According to MACE-MPA-0 (machine-learned potential), FeCoB₂ (space group P2₁/m, #11) has a volume per atom of 8 Å³ per atom.